formula & symmetry & functional & remark & result \\
\hline
BaAu2GeTe4 & I222 & PET-MAD-S 1.6 (machine-learned potential) & doubtful: it relaxed to a cell whose proportions differ from the given one's by over 8% & shear modulus (Hill average) 9.85 GPa; Young's modulus (Hill average) 26.54 GPa; Poisson's ratio (Hill average) 0.348; longitudinal speed of sound in a polycrystal 2.450 km/s; transverse speed of sound in a polycrystal 1.184 km/s; elastic Debye temperature 123.6 K \\
MgHgS2 & R-3m & PET-OMAD-S+D3(BJ) (machine-learned potential) & - & shear modulus (Hill average) 24.15 GPa; Young's modulus (Hill average) 62.49 GPa; elastic constant C11 64.98 GPa; elastic constant C12 23.22 GPa; elastic constant C13 32.39 GPa; elastic constant C33 211.6 GPa \\
Co2PdPtNi8 & C2/m, #12 & PET-OMat-S (machine-learned potential) & - & shear modulus (Hill average) 90.76 GPa; Young's modulus (Hill average) 233.9 GPa; highest zone-centre vibration of the computed cell 277.8 cm⁻¹; energy of mixing from CoPdNi4 and CoPtNi4 in the Cmmm structure -2.048 meV/atom; Poisson's ratio (Hill average) 0.289; longitudinal speed of sound in a polycrystal 5.380 km/s \\
Rh7Sn & Fm-3m, #225 & PET-MAD-S 1.6 (machine-learned potential) & - & shear modulus (Hill average) 113.9 GPa; Young's modulus (Hill average) 292.9 GPa; elastic constant C11 331.9 GPa; elastic constant C12 175.8 GPa; elastic constant C44 146.8 GPa; Poisson's ratio (Hill average) 0.286 \\
LaSeCl & Pmmn, #59 & SevenNet-l3i5+D3(BJ) (machine-learned potential) & doubtful: it relaxed to a cell whose proportions differ from the given one's by over 8% & shear modulus (Hill average) 9.99 GPa; Young's modulus (Hill average) 28.09 GPa; Poisson's ratio (Hill average) 0.406 \\
Ti7In & Fm-3m, #225 & DFT-PBEsol & - & shear modulus (Hill average) 46.98 GPa; Young's modulus (Hill average) 124.3 GPa; elastic constant C11 144.7 GPa; elastic constant C12 103.3 GPa; elastic constant C44 80.52 GPa; Poisson's ratio (Hill average) 0.323 \\
Y2SnAlC & P4/mmm & PET-OMat-S (machine-learned potential) & - & shear modulus (Hill average) 42.00 GPa; Young's modulus (Hill average) 108.0 GPa; elastic constant C11 156.4 GPa; elastic constant C12 27.14 GPa; elastic constant C13 66.06 GPa; elastic constant C33 126.7 GPa \\
Ca3PtAl3Sn2 & P-62m & DFT-PBEsol & - & shear modulus (Hill average) 43.24 GPa; Young's modulus (Hill average) 106.5 GPa; elastic constant C11 105.8 GPa; elastic constant C12 37.61 GPa; elastic constant C13 47.59 GPa; elastic constant C33 122.8 GPa \\
NiAu2Zn & P4/mmm, #123 & MACE-MPA-0 (machine-learned potential) & - & shear modulus (Hill average) 41.90 GPa; Young's modulus (Hill average) 114.0 GPa; elastic constant C11 184.2 GPa; elastic constant C12 109.8 GPa; elastic constant C13 122.0 GPa; elastic constant C33 155.6 GPa \\
CrTiSi3C5 & P3m1, #156 & PET-OMat-S (machine-learned potential) & - & shear modulus (Hill average) 87.01 GPa; Young's modulus (Hill average) 224.9 GPa; elastic constant C11 341.2 GPa; elastic constant C12 103.1 GPa; elastic constant C13 106.6 GPa; elastic constant C33 311.0 GPa \\
MgZnSi2P4 & I-4, #82 & PET-MAD-S 1.6+D3(BJ) (machine-learned potential) & - & shear modulus (Hill average) 44.30 GPa; Young's modulus (Hill average) 112.5 GPa; highest zone-centre vibration of the computed cell 478.4 cm⁻¹; energy of mixing from MgSiP2 and ZnSiP2 in the I-42d structure 18.37 meV/atom; Poisson's ratio (Hill average) 0.270; longitudinal speed of sound in a polycrystal 7.029 km/s \\
ordered Hf0.5Ti0.5Ag & P4mm, #99 & MACE-MPA-0 (machine-learned potential) & - & shear modulus (Hill average) 49.78 GPa; Young's modulus (Hill average) 132.2 GPa; elastic constant C11 174.4 GPa; elastic constant C12 115.5 GPa; elastic constant C13 112.2 GPa; elastic constant C33 135.6 GPa \\
barium hexafluorosilicate & Fm-3m, #225 & PET-MAD-S 1.6 (machine-learned potential) & - & shear modulus (Hill average) 11.68 GPa; Young's modulus (Hill average) 32.63 GPa; elastic constant C11 118.4 GPa; elastic constant C12 20.01 GPa; elastic constant C44 1.65 GPa; Poisson's ratio (Hill average) 0.397 \\
CaIr2SiSn & I4mm, #107 & PET-OMAD-S (machine-learned potential) & - & shear modulus (Hill average) 59.31 GPa; Young's modulus (Hill average) 151.8 GPa; elastic constant C11 206.6 GPa; elastic constant C12 89.18 GPa; elastic constant C13 78.11 GPa; elastic constant C33 148.1 GPa \\
Fr2ZnCdI6 & P-3m1 & PET-MAD-S 1.6 (machine-learned potential) & - & shear modulus (Hill average) 5.63 GPa; Young's modulus (Hill average) 14.79 GPa; elastic constant C11 26.62 GPa; elastic constant C12 9.00 GPa; elastic constant C13 3.89 GPa; elastic constant C33 32.79 GPa \\
V4ZnAlC2 & P-6m2 & PET-OMat-S (machine-learned potential) & - & shear modulus (Hill average) 106.5 GPa; Young's modulus (Hill average) 259.8 GPa; elastic constant C11 298.3 GPa; elastic constant C12 84.60 GPa; elastic constant C13 90.03 GPa; elastic constant C33 267.0 GPa \\
HfNiGe & P6_3mc, #186 & PET-OMat-S (machine-learned potential) & - & shear modulus (Hill average) 84.39 GPa; Young's modulus (Hill average) 210.9 GPa; elastic constant C11 262.7 GPa; elastic constant C12 108.0 GPa; elastic constant C13 84.48 GPa; elastic constant C33 201.7 GPa \\
LiTiRhSi & F-43m, #216 & DFT-PBEsol & - & shear modulus (Hill average) 91.75 GPa; Young's modulus (Hill average) 232.6 GPa; elastic constant C11 238.0 GPa; elastic constant C12 131.0 GPa; elastic constant C44 131.7 GPa \\
TaTi3Mo4 & Pmmm & DFT-PBEsol & - & shear modulus (Hill average) 33.28 GPa; Young's modulus (Hill average) 94.56 GPa; Poisson's ratio (Hill average) 0.421; longitudinal speed of sound in a polycrystal 5.075 km/s; transverse speed of sound in a polycrystal 1.877 km/s; elastic Debye temperature 254.1 K \\
KSc2NbO6 & R3, #146 & DFT-PBEsol & - & shear modulus (Hill average) 59.21 GPa; Young's modulus (Hill average) 154.8 GPa; elastic constant C11 240.8 GPa; elastic constant C12 112.2 GPa; elastic constant C13 75.16 GPa \\
MgLu2O4 & Imma, #74 & DFT-PBEsol & - & shear modulus (Hill average) 52.14 GPa; Young's modulus (Hill average) 139.4 GPa; Poisson's ratio (Hill average) 0.337; longitudinal speed of sound in a polycrystal 5.173 km/s; transverse speed of sound in a polycrystal 2.566 km/s \\
ordered Mg0.75Cd0.25Se & P-43m, #215 & DFT-PBEsol & - & shear modulus (Hill average) 15.06 GPa; Young's modulus (Hill average) 40.98 GPa; highest zone-centre vibration of the computed cell 298.0 cm⁻¹; energy of mixing from MgSe and CdSe in the F-43m structure 1.026 meV/atom; Poisson's ratio (Hill average) 0.360; longitudinal speed of sound in a polycrystal 4.204 km/s \\
Ca3BeN2O & P4/mmm, #123 & PET-OMAD-S (machine-learned potential) & - & shear modulus (Hill average) 48.40 GPa; Young's modulus (Hill average) 124.1 GPa; elastic constant C11 181.3 GPa; elastic constant C12 41.96 GPa; elastic constant C13 46.86 GPa; elastic constant C33 224.4 GPa \\
SnCuP & P-62m & PET-OMAD-S (machine-learned potential) & - & shear modulus (Hill average) 18.05 GPa; Young's modulus (Hill average) 50.75 GPa; elastic constant C11 115.8 GPa; elastic constant C12 77.69 GPa; elastic constant C13 79.25 GPa; elastic constant C33 103.2 GPa \\